First-principles data

According to r2SCAN+rVV10, hexagonal tantalum disilicide (101̄0) on monoclinic HgCdO₂(100) has a shortest distance across of 1.64 Å and an interface dipole of -0.682 eV.
At the r2SCAN+rVV10 level, R-3m PdCoO2(01-15) on Pnna GeAsSe(001) shows a shortest distance across of 2.03 Å and an interface dipole of -0.491 eV.